tetragonal MgIn₂Al [P4mm, #99]
functional: r²SCAN
bare plasma frequency ωpl: 8.74 eV
Fermi velocity vF (rms): 12.7 ×10⁵ m/s
ρλ: 8.64 ×10⁻¹⁶ Ω m²
min. plasma freq.: 7.46 eV
maximum plasma frequency: 9.31 eV
best-axis ρλ: 7.81 ×10⁻¹⁶ Ω m²

tetragonal La₂AgZn₃Ge₄ [P-4m2, #115]
functional: r²SCAN
lanthanum electric field gradient (Vzz): 3.35 ×10²¹ V/m²
EFG asymmetry parameter η at the La site: 0.49
unsigned quadrupole coupling constant (QCC) of La: 16.7 MHz
highest pure quadrupole resonance frequency of lanthanum: 3.48 MHz
silver electric field gradient (Vzz): -3.90 ×10²¹ V/m²
EFG asymmetry parameter η at the Ag site: 0.00

tetragonal MgRh₂As [P4/mmm, #123]
functional: r²SCAN
reflectivity for light of wavelength 450 nm: 61 %
reflectivity for light of wavelength 550 nm: 55 %
reflectivity for light of wavelength 633 nm: 52 %
reflectivity for light of wavelength 650 nm: 51 %

rhombohedral Ti₆Al₇ [R-3m, #166]
functional: r²SCAN
remark: metallic, and in good metals electrons carry most of the heat
Pugh's ratio B/G: 1.19
vl: 8.04 km/s
transverse wave speed cT: 5.06 km/s
vm: 5.57 km/s
Debye temp.: 658 K
κ_min: 1.6 W/m-K